Calculated properties

Within GLLB-SC, SnPtS4 [P2/m] is found to have a theoretical electronic band gap of 1.1 eV. matlockite-type SrFBr (-3% [110] uniaxial strain) was studied in PBEsol, where its theoretical electronic band gap equals 4.8 eV.